First-principles data

Crystal; Symmetry; Theory; Result
L21 Co2MnGa; -; rVV10; volume 11.8 Å³/atom
magnesium cadmium mercury selenide (MgCdHg2Se4); P-1; LC-ωPBE; calculated smallest direct gap 6.652 eV